Calculated properties

LC-ωPBE-D3(BJ)/SMD//B3LYP-D4 predicts that the aqueous cleavage of the Al-O bond of Al(OH)F(H2O)-OAl(OH)2(H2O) (a cluster model of Al2O3) by HF2⁻ (3 further explicit waters, etchant at 1 mol/L, a path on which the metal first binds the new group) (remark: this method missed its lab check; includes the metal's uptake of water; the metal may hold too few waters; forms with a further bridge, which can be much lower, were left out) has a G_rel of the reactant complex (RC) at 25 °C, with the infinitely separated reactants set to zero of 3.5 kJ/mol, a free energy of TS1 (Al–F formation with H transfer) relative to the isolated reactants at 25 °C of 14.7 kJ/mol, a Gibbs free energy of the first intermediate (bond intact, new non-water ligand on the metal) relative to the separated reactants at 25 °C of -55.8 kJ/mol, a ΔG_TS2 relative to the free reactants (Al-F bond forming, T = 25 °C) of -22.2 kJ/mol, a second-intermediate free energy referenced to the free reactants (bond not yet broken, entering group other than water bonded to the metal, 25 °C) of -80.9 kJ/mol and a ΔG(TS3, Al–O cleavage) vs. separated reactants at 25 °C of -40.0 kJ/mol. r²SCAN-D4/SMD//B3LYP-D4 predicts that the aqueous cleavage of the Si-N bond of SiH-NH at a corner of the cage Si4(NH)6, whose other corners bear H (a cluster model of silicon nitride) by HF with H3O⁺ (3 further explicit waters, etchant at 1 mol/L, its parts already together, associative path) (remark: this method missed its lab check) has a G_rel of the reactant complex (RC) at 25 °C, with the infinitely separated reactants set to zero of -21.2 kJ/mol, a ΔG_IM relative to the sum of the isolated reactants (adduct intermediate, T = 25 °C) of -85.1 kJ/mol and a free energy of the product complex with respect to the isolated reactants at 25 °C of -157.2 kJ/mol. ωB97M-V/SMD//B3LYP-D4 predicts that Si–C bond cleavage in Si(NH2)3-CH2SiH3 (a cluster model of SiCN) by F⁻ in aqueous solution (plus 3 explicit H2O, etchant conc. 1 M, proceeding associatively) (remark: this method missed its lab check) has a G_rel of the reactant complex (RC) at 25 °C, with the infinitely separated reactants set to zero of 28.6 kJ/mol, a G_rel of the 1st TS (forming Si–F bond, 25 °C, zero at separated reactants) of 72.7 kJ/mol, a ΔG_IM relative to the sum of the isolated reactants (adduct intermediate, T = 25 °C) of 62.4 kJ/mol, a Gibbs free energy change ΔG on going from the separated reactants to the second TS (Si–C scission and hydrogen transfer) at 25 °C of 144.9 kJ/mol and a free energy of the product complex with respect to the isolated reactants at 25 °C of -43.9 kJ/mol. r²SCAN-D4/SMD//B3LYP-D4 gives the aqueous cleavage of the Si-B bond of SiH2(OH)-BH3⁻ (a cluster model of boron-doped silicon) by HF2⁻ (extra explicit H2O: 3, etchant: 1 mol/L, pathway: direct, no adduct) (remark: this method missed its lab check; continuum solvation is poor at so high a charge) a G_rel of the reactant complex (RC) at 25 °C, with the infinitely separated reactants set to zero of 20.0 kJ/mol, a Gibbs energy at 25 °C of the hydrogen-transfer transition state TS1 with respect to the infinitely separated reactants of 95.6 kJ/mol, a ΔG(INT) vs. separated reactants (bond intact, 25 °C) of 41.1 kJ/mol, a Gibbs energy of the second transition state relative to the separated reactants (Si-F forms and Si-B breaks, 25 °C) of 50.4 kJ/mol and a free energy of the product complex with respect to the isolated reactants at 25 °C of -93.0 kJ/mol. r²SCAN-D4/SMD//B3LYP-D4 predicts that the wet-etch reaction in which aqueous OH⁻ breaks the Si-Si bond of silicon modeled as a Si(SiH3)(OH)2-SiH3 cluster (plus 3 explicit H2O, etchant conc. 1 M, proceeding associatively) (remark: this method missed its lab check) has a G_rel of the reactant complex (RC) at 25 °C, with the infinitely separated reactants set to zero of -19.3 kJ/mol, a G_rel of the 1st TS (forming Si–O bond, 25 °C, zero at separated reactants) of 31.2 kJ/mol, a Gibbs free energy of the first intermediate (adduct) relative to the separated reactants at 25 °C of 7.6 kJ/mol, a Gibbs free energy of TS2 (Si–Si bond cleavage) relative to the separated reactants at 25 °C of 10.0 kJ/mol, a ΔG(IM2) relative to isolated reactants (bond cleaved, new group on central atom, T = 25 °C) of -25.4 kJ/mol and a relative Gibbs energy of the third transition state (hydrogen transfer, 25 °C, separated reactants = 0) of -23.1 kJ/mol. ωB97M-V/C-PCM//B3LYP-D4 predicts that oxidative attack by peroxyacetic acid on the Si–H bond of Si(OH)2F-H in aqueous medium (3 more waters included explicitly, 1 mol dm⁻³ etchant, oxidation proceeds stepwise) (remark: this method missed its lab check) has a G_rel of the reactant complex (RC) at 25 °C, with the infinitely separated reactants set to zero of 19.5 kJ/mol, a free energy of TS1 (Si–O formation with H transfer) relative to the isolated reactants at 25 °C of 53.9 kJ/mol, a ΔG_IM relative to the sum of the isolated reactants (adduct intermediate, T = 25 °C) of 46.5 kJ/mol and a free energy of the product complex with respect to the isolated reactants at 25 °C of -435.2 kJ/mol. ωB97M-V/C-PCM//B3LYP-D4 gives the aqueous cleavage of the Si-Cl bond of Si(SiH3)3-Cl (a cluster model of silicon after a halogen's etch) by F⁻ (6 further explicit waters, etchant at 1 mol/L, associative path) (remark: this method missed its lab check) a G_rel of the reactant complex (RC) at 25 °C, with the infinitely separated reactants set to zero of 19.9 kJ/mol, a ΔG_IM relative to the sum of the isolated reactants (adduct intermediate, T = 25 °C) of -32.1 kJ/mol and a free energy of the product complex with respect to the isolated reactants at 25 °C of -42.2 kJ/mol. r²SCAN-D4/SMD//B3LYP-D4 predicts that Si–Si scission by aqueous NH4⁺/HF2⁻ in SiH2(SiH3)-SiH3 (Si cluster model) (3 additional explicit water molecules, 1 M preassociated etchant, associative pathway) (remark: this method missed its lab check) has a G_rel of the reactant complex (RC) at 25 °C, with the infinitely separated reactants set to zero of 28.1 kJ/mol, a Gibbs energy change at 25 °C on going from the separated reactants to transition state 1 (Si-F formation accompanied by 2 H transfers) of 72.9 kJ/mol, a ΔG_IM relative to the sum of the isolated reactants (adduct intermediate, T = 25 °C) of 65.7 kJ/mol, a TS2 free energy referenced to the infinitely separated reactants (Si–Si bond rupture and H transfer, 25 °C) of 106.5 kJ/mol and a free energy of the product complex with respect to the isolated reactants at 25 °C of -44.0 kJ/mol.